[r2SCAN+rVV10] K2Mg3S4 [#13]: shear modulus = 10 GPa, Young's modulus = 27 GPa
[DFT-r2SCAN] MgNi2O3 [I4/mmm]: shear modulus = 114 GPa, Young's modulus = 287 GPa
[DFT-r2SCAN] Dy3Co6Sn5 [#71]: shear modulus = 56 GPa, Young's modulus = 143 GPa
[DFT-r2SCAN] monocalcium aluminate (CaAl2O4) [#11]: shear modulus = 100 GPa, Young's modulus = 251 GPa
[DFT-r2SCAN] NaInO2 [R-3m]: shear modulus = 64 GPa, Young's modulus = 159 GPa
[DFT-r2SCAN] Ag2CdSiSe3S [#1]: shear modulus = 13 GPa, Young's modulus = 36 GPa
[DFT-r2SCAN] Mn2GaSn [#107]: shear modulus = 49 GPa, Young's modulus = 119 GPa
[DFT-r2SCAN] ordered Hf0.25Ti0.75N [#65]: shear modulus = 189 GPa, Young's modulus = 464 GPa
[DFT-r2SCAN] Nb2CoB2 [#71]: shear modulus = 181 GPa, Young's modulus = 441 GPa
[DFT-r2SCAN] paramontroseite vanadium dioxide: shear modulus = 59 GPa, Young's modulus = 145 GPa
[DFT-r2SCAN] Ti3CO [C2/c]: shear modulus = 101 GPa, Young's modulus = 257 GPa
[r2SCAN+U] ferric phosphate (FePO4) [#63]: shear modulus = 73 GPa, Young's modulus = 180 GPa
[DFT-r2SCAN] ScAl2CON [#160]: shear modulus = 133 GPa, Young's modulus = 324 GPa
[DFT-r2SCAN] Cu2ZnSiSe2S2 [C2]: shear modulus = 35 GPa, Young's modulus = 91 GPa
[r2SCAN+D4] C4S2F12 [#14]: shear modulus = 7 GPa, Young's modulus = 17 GPa
[DFT-r2SCAN] NiAs-type CuSn: shear modulus = 42 GPa, Young's modulus = 109 GPa
[DFT-r2SCAN] chalcopyrite silver aluminum telluride: shear modulus = 17 GPa, Young's modulus = 47 GPa
[DFT-PBEsol] B2 TiRe: shear modulus = 89 GPa, Young's modulus = 238 GPa
[DFT-r2SCAN] BaAlH5 [#33]: shear modulus = 25 GPa, Young's modulus = 63 GPa
[DFT-r2SCAN] Ti3NbIn2C2 [#156]: shear modulus = 106 GPa, Young's modulus = 257 GPa
[DFT-r2SCAN] YFeSi3 [#107]: shear modulus = 72.4 GPa, Young's modulus = 183 GPa
[DFT-r2SCAN] InGa7O12 [P-1]: shear modulus = 75 GPa, Young's modulus = 196 GPa
[DFT-r2SCAN] V2Cu3Sb4 [#194]: shear modulus = 54 GPa, Young's modulus = 136 GPa
[DFT-r2SCAN] In4GeS4 [#205]: shear modulus = 19 GPa, Young's modulus = 49 GPa